First-principles data

Calculations on HfNbC2 (space group P4/mmm, tetragonal) (biaxially strained by -0.8% in the (100) plane) with WC yield a near-Fermi-level density of states (DOS, window half-width ≈ 0.2 eV) of 0.302 states/eV per atom and a mean Fermi speed of 7.035 10⁵ m/s.

With optB88-vdW, we obtain for cubic SrSnO3 (space group Pm-3m) a bulk elastic modulus of 135 GPa.